Computed values

hexagonal Nb$_{2}$AlC (P6$_{3}$/mmc), at the lattice parameters of V$_{2}$AlC; PBEsol; mean distance to the nearest neighbour: 2.208 Å; mean distance from the Nb site to its 3 nearest neighbours: 2.071 Å
rock salt barium sulfide, (001) in-plane biaxial strain of +2.4%, no out-of-plane cell relaxation; PBEsol; mean distance to the nearest neighbour: 3.175 Å; shortest distance from Ba to its first shell of neighbours: 3.175 Å; longest distance from Ba to its first shell of neighbours: 3.251 Å